crystal	space group	functional	remark	CBM effective mass [m₀]
ZnHfS₂O	#9	vdW-DF3-opt2	doubtful	0.69
CsHgInF₆	#149	MS-B86bl	-	0.88
AgRhS2	R-3m	hybrid DFT (HSE06)	-	0.32
Li₂InGaSe₄	#121	r²SCAN+SOC	-	0.19
Li₆YLuP₄	#12	r²SCAN+D3(BJ)	doubtful	0.32
Al₆PAs₅	#21	DFT-LDA	doubtful	0.38
Ca₂MgPAs	#36	DFT-LDA	-	0.34
Mg₄CdZnO₆	#164	DFT (r2SCAN)	-	0.45
ordered Sc₀.₆₂₅Ga₀.₃₇₅N	#99	SG4	doubtful: the gap is so narrow that the bands may be inverted	0.23
Hg₃Al₃S₃I₂Br	#157	DFT (r2SCAN)	-	0.28
CaCu₂SiTe₄	#121	hybrid DFT (HSE06)	-	0.54
Cs₂Sr₂BiAs	#99	DFT (r2SCAN)	-	0.21
SbSAt	#11	HLE16	-	0.37
Ti₂Sn₂O₇	#12	DFT (PBEsol)	-	0.18
Ca₂BiSbO₆	#148	r²SCAN+D3(BJ)-ATM	-	0.60
RbLiH₂Cl₄	#97	mTASK	-	1.70
Ag₂HgSiSTe₃	#8	hybrid DFT (HSE06)	-	0.15
Mg2CdHgS2Se2	Pmm2	DFT (r2SCAN)	-	0.18
PbSnSSe	R3m	TASK	doubtful	0.17
RbMgAsCl6	P312	TASK	-	3.33
CsRbGa₂O₄	#82	AM05	-	0.35
CaTaNO₂	#99	DFT (PBEsol)	-	0.53
Al₂NP	#31	MS-B86bl	-	0.26
LiAgTa₂Se₆	#146	DFT (PBEsol)	-	0.39